Calculated properties

Calculations on an O atom (bonded to H and C, and to Co of the surface) of intact adsorbed BuOH on clean Co(0001) surface (coverage = 1.19/nm2) with PBEsol ΔSCF on r²SCAN+rVV10 geometries (remark: its lab check passed, but had no case like this) yield a core-level O 1s binding energy (from the Fermi level, calibrated to one measured line) of 533.03 eV.
With LAK ΔSCF on r²SCAN geometries, we obtain for a Mo atom (bonded to 1 F at 2.14 Å, 1 O at 2.22 Å and 8 Mo at 2.65 to 3.17 Å; bonded to the added F; in the electrode's outer plane) at interstitial F (1.7 Å into the amorphous SiO2 from the electrode's outer plane) in a stack of amorphous SiO2 capacitor with Mo(110) electrodes and 1.8 excess O atoms per nm² (remark: atoms' shifts narrowly missed their lab check; one small model of the interface; the stack has a lower, rebuilt form) a core-level Mo 3d5/2 binding energy (from the Fermi level, calibrated to one measured line) of 228.26 eV and a core-level Mo 3d binding-energy shift (relative to the mean line inside the electrode without the defect) of 0.14 eV.
Calculations on Ca-doped antipolar orthorhombic Pbca HfO2 with 6.25% Ca on the cation sites and 3.12% charge-compensating O vacancies on the O sites (coherent with the (001) plane of the polar phase at 0% biaxial strain, in its own most stable orientation, one SQS supercell (Hf30Ca2O62)) with r²SCAN+rVV10 yield an effective coordination number of Ca of 5.8, a mean bond length of Ca of 2.311 Å, an effective coordination number of Hf of 6.6, a mean bond length of Hf of 2.129 Å, an effective coordination number of O of 3.4 and a mean bond length of O of 2.133 Å.
With DFT-r2SCAN, we obtain for Sc diffusion via vacancies in RhAl (Pm-3m, #221) (on the Al sublattice, in a pair with one Al vacancy) (remark: not checked against measurements; activation energies built on it missed their lab check) a migration barrier (in all three dimensions) of 2.26 eV and a top of the highest hop in which the guest moves (above the lowest guest-vacancy pair) of 2.26 eV.
With TASK on r²SCAN+rVV10 geometries, we obtain for γ-InSe (R3m) doped with Sn on 2% of the In sites (3.4×10²⁰ cm⁻³) (bulk layered crystal, periodic array of neutral dopants, site beside 3 Se and 1 In (in its layer's upper half, along z), at the undoped r2SCAN+rVV10 lattice, site symmetry m, no spin-orbit coupling) (remark: not checked against measurements; another form is close in energy, and other methods may prefer it) a calculated mean energy of the majority-spin impurity band in the gap (above the valence band edge) of 0.93 eV, a calculated bottom of the majority-spin impurity band in the gap (above the valence band edge) of 0.84 eV, a calculated top of the majority-spin impurity band in the gap (above the valence band edge) of 0.95 eV, a filling of the majority-spin impurity band in the gap of 100 %, a share on Sn of the majority-spin impurity band in the gap of 21 % and a share on Sn's neighbors of the majority-spin impurity band in the gap of 48 %.
With harmonic transition-state theory on rev-vdW-DF2, we obtain for H loss from adsorbed (CH3)3CNH2 to give CH3C(CH2)(CH3)NH2* and H* on Ru(0001) after preadsorption of 1.9 C5H5 per nm² (cell cross-section 1.59 nm^2) (remark: this method missed its lab check on clean surfaces' barriers; may be too fast, as any rise to the separated fragments isn't counted) a log10 of the forward rate constant in s⁻¹ (200 °C) of 6.6, a log10 of the forward rate constant in s⁻¹ (300 °C) of 7.6 and a log10 of the forward rate constant in s⁻¹ (400 °C) of 8.3.
Calculations on the reaction O-H* + O-GeBr3* → (O)2GeBr2* + HBr (later ligand exchange; following O-H* + GeBr4 → O-GeBr3* + HBr; the grafted Ge is bonded to one O of the surface) on amorphous SiO2 with a surface OH density of 4.1 nm⁻² (slab area 1.45 nm² per cell) with transition-state theory on HSE06-D3(BJ)//r²SCAN+rVV10 (remark: r2SCAN+rVV10 missed its lab check on barriers; one patch of a glass that a learned potential made) yield a log10 of the rate constant of crossing the barrier in s⁻¹ (100 °C) of -4.2, a log10 of the rate constant of crossing the barrier in s⁻¹ (200 °C) of -0.8, a log10 of the rate constant of crossing the barrier in s⁻¹ (300 °C) of 1.4 and a log10 of the rate constant of crossing the barrier in s⁻¹ (400 °C) of 2.9.
With LAK ΔSCF on r²SCAN geometries, we obtain for an O atom (neighbours Zn at 1.91 Å (which has 4 O), Zn at 1.98 Å (5 O), Zn at 2.05 Å (5 O), In at 2.21 Å (6 O); 3.62 Å from the defect) at an O vacancy holding two H (charge 0; as two H on metals; the missing O was bonded to 2 In and 2 Zn; nearest metals Zn at 1.9 Å, In at 2.2 Å, In at 2.5 Å, Zn at 2.7 Å and Zn at 3.6 Å) in amorphous In-Zn-O with In:Zn = 1:5 (remark: not checked against measurements; a learned potential made the glass) a core-level O 1s binding-energy shift (relative to its element's mean in the defect-free film) of -0.43 eV.
With RPBE//r²SCAN+rVV10, we obtain for the etch step (*N)SnF3 + HCl(g) → *NH + SnClF3(g) (HCl breaking the last Sn-N back bond; once the site has reacted with 2 HF; Sn in place of the reacting Si atom; the site also has a dative bond to *NH; the site also has a dative bond to *NH2) on (0001) surface of β-Si3N4 terminated by NH2 (6.0 nm⁻²) and NH (6.0 nm⁻²) (supercell cross-section 1.50 nm²) (remark: r2SCAN+rVV10 missed its lab check on barriers; a higher saddle may lie on the way; a proton is already shared or passed in the adsorbed state; the saddle covers only a later part of the step) an activation barrier (from the adsorbed state) of 1.16 eV.
Calculations on a Ga_Al-Cl_O pair in alpha-Al2O3 (R-3c, #167) (charge +2, spin 1/2, about C1 symmetry, nucleus: Cl with 3 Al at 2.14 to 2.27 Å and 1 Ga at 2.33 Å, part of the defect, 2.76 Å from the atom with the most spin) with DFT-HSE06 (remark: the isotropic part lacks core polarization; in a test radical the isotropic part was over 25% off the all-electron value) yield a principal ³⁵Cl hyperfine value (smallest in size) of -2.05 MHz, a principal ³⁵Cl hyperfine value (middle in size) of -2.15 MHz and a principal ³⁵Cl hyperfine value (largest in size) of 3.26 MHz.
With ωB97M-V/SMD//B3LYP-D4, we obtain for the aqueous cleavage of the Si-O bond of Si-OH at a bridgehead of the cage Si(OSiH2O)3SiH (a cluster model of SiO2) by OH⁻ (3 further explicit waters, etchant at 1 mol/L, associative path) (remark: this method missed its lab check) a Gibbs energy barrier at 25 °C (largest rise from the reactants or any minimum reached first) of 69.5 kJ/mol, a log10 of the Eyring rate per bond in s⁻¹ (25 °C, 1 mol/L of etchant) of 0.6 and a log10 of the second-order Eyring rate constant per bond in L mol⁻¹ s⁻¹ (25 °C, dilute limit) of 3.7.
With RPBE on rescaled r²SCAN geometries, we obtain for a free-standing 1.65 nm diameter [100] nanowire of NbAs (I41md) (42 atoms per repeat, as Nb21As21, 300 K, current along the wire) (remark: not checked against measurements; partly reconstructed from the ideal cut; its moments gain little, and may vanish with more k-points) a ballistic conductance (Fermi level shifted by -0.2 eV) of 6.53 G₀, a ballistic conductance (Fermi level shifted by -0.1 eV) of 6.42 G₀, a ballistic conductance (Fermi level shifted by +0.1 eV) of 5.12 G₀ and a ballistic conductance (Fermi level shifted by +0.2 eV) of 6.29 G₀.
With ωB97M-V//ωB97X-D3(BJ), we obtain for the gas-phase ligand exchange ZrCl4 + Al(C2H5)3 → Zr(C2H5)Cl3 + Al(C2H5)2Cl (remark: not checked against measurements) a Gibbs energy of reaction at 100 °C and 1 bar of -4.8 kJ/mol, a Gibbs energy of reaction at 200 °C and 1 bar of -7.3 kJ/mol, a Gibbs energy of reaction at 300 °C and 1 bar of -9.9 kJ/mol and a Gibbs energy of reaction at 400 °C and 1 bar of -12.5 kJ/mol.
With rev-vdW-DF2, we obtain for W substituting for one Ta atom at a depth of 4.2 Å in Si-terminated TaSi2(10-12) a distance from W to the nearest Ta of 3.19 Å.
Calculations on an O atom (bonded to 2 Si at 1.59 to 1.78 Å with an angle of 120°; 2.3 Å from the defect's centre; 5.8 Å into the amorphous SiO2 from the other interface) at interstitial H (charge -1; 6.0 Å into the amorphous SiO2 from the interface) in a stack of SiO2/Si(111) interface with PBEsol ΔSCF on HSE06 geometries (remark: atoms' shifts narrowly missed their lab check; one small model of the interface) yield a core-level O 1s binding-energy shift (relative to the same atom without the defect) of -2.44 eV, an initial-state part of the O 1s shift (relative to the same atom without the defect) of -1.98 eV and a final-state (screening) part of the O 1s shift (relative to the same atom without the defect) of -0.46 eV.
Calculations on an In atom (bonded to 6 O; 3.64 Å from the defect) at an O vacancy holding one H (charge -1; as H on metal; the missing O was bonded to 1 Ga and 2 Zn; nearest metals Zn at 1.6 Å, Ga at 1.6 Å, Zn at 2.6 Å, Zn at 2.7 Å and Zn at 3.4 Å) in In-Ga-Zn oxide (amorphous, 2:1:1 metal atomic ratio) with HSE06 on r²SCAN geometries (remark: such values missed their lab check, which had only other elements; a learned potential made the glass; it may ionize in a larger cell; metals trap two of the electrons, and in HSE06 such forms are almost never as stable as charge +1) yield a quadrupole coupling C_Q of ¹¹⁵In of -123 MHz.
Calculations on B on C's site next to interstitial F in 4H-SiC (P63mc) (4H polytype, charge +1, Cs symmetry, local vibrational mode: the highest of 2, mainly a stretch of F-B) with DFT-r2SCAN (remark: may lie within the host's longitudinal optical band) yield a harmonic wavenumber of 1009 cm-1 and a harmonic wavenumber (¹⁰B in place of ¹¹B at the defect's B) of 1032 cm-1.
With PBEsol ΔSCF on r²SCAN geometries, we obtain for Be on In's site next to Se on P's site in zinc-blende InP (F-43m) (charge 0, atom: In with 3 P at 2.54 to 2.55 Å and 1 Se at 2.71 Å, 2.7 Å from the defect) (remark: such values missed their lab check, which had only other elements; one k-point can split like atoms by about 0.3 eV) a core-level In 3d binding-energy shift (relative to the perfect crystal) of 0.24 eV.
Calculations on a Cl atom (bonded to Sn; one of 2 alike) of intact adsorbed SnCl4 on adsorbate-free CoSi2(111) cut to expose an intact Si-Co-Si sandwich layer (coverage = 0.91/nm2) with r²SCAN+rVV10 (remark: partly dissociated, with a bond stretched by over 18%; at best metastable, as a reacted form is lower) yield a bond length Cl-Sn of 2.35 Å and a height above the adsorbate-free surface's top heavy atom of 3.6 Å.
With RPBE-D3(0) on r²SCAN+rVV10 geometries, we obtain for a single O atom on suspended single-layer h-BN containing a double vacancy (remark: barely checked against measurements) a binding energy (at its deepest site, against the free atom, positive if bound) of 8.40 eV, an energy relative to ½ O2 (at its deepest site) of -5.51 eV and an energy relative to an adatom on the pristine sheet (at its deepest site) of -6.79 eV.
Calculations on layered hexagonal AlN co-doped with 8.33 cat% Mg and 8.33 cat% Ti, held flat (wz (0001) in-plane lattice, ε∥ = +1%, 1 SQS, Al40Mg4Ti4N48) with r²SCAN+rVV10 yield an effective coordination number of N of 3.9 and a mean bond length of N of 1.873 Å.
Calculations on La diffusion via vacancies in RuSi (Pm-3m, #221) (on the Si sublattice, in a pair with one Si vacancy) with DFT-r2SCAN (remark: this method missed its lab check) yield an activation energy of diffusion at a fixed vacancy concentration of 1.51 eV.
Calculations on the reaction O-H* + InMe3 → O-InMe2* + CH4 (first ligand exchange) on amorphous HfO2 with 6.7 OH per nm² (1.19 nm² cell) with transition-state theory on rev-vdW-DF2//r²SCAN+rVV10 (remark: r2SCAN+rVV10 missed its lab check on barriers; one patch of a glass that a learned potential made) yield a log10 of the rate of crossing the barrier in s⁻¹ (from the gas at 1 Torr, per free site, 400 °C) of 4.2, a log10 of the rate constant of crossing the barrier in s⁻¹ (from the adsorbed state, 100 °C) of 9.2, a log10 of the rate constant of crossing the barrier in s⁻¹ (from the adsorbed state, 200 °C) of 10.0, a log10 of the rate constant of crossing the barrier in s⁻¹ (from the adsorbed state, 300 °C) of 10.5 and a log10 of the rate constant of crossing the barrier in s⁻¹ (from the adsorbed state, 400 °C) of 10.8.
With DFT-HSE06, we obtain for a F_i-Ge_Si pair in Si (N↑ − N↓ equivalent to 1 μB at q = 0 and 0 μB at q = -1, higher-lying local minimum at q = -1) (remark: one charge is never the lowest (negative U); it has rearranged away from the named sites; the pair isn't bound at some charges; one charge would lose its carrier to a band) a transition level above valence band (0/-1) of 1.18 eV and a transition level below conduction band (0/-1) of -0.04 eV.